[PBE0-D3(BJ)//ωB97X-D3(BJ)] gas-phase dissociation Ru(CO)2(CNMe) → Ru(CO)(CNMe) + CO, CNMe: methyl isocyanide (remark: not checked against measurements; a ground state's spin is unsure): D_0 = 1.97 eV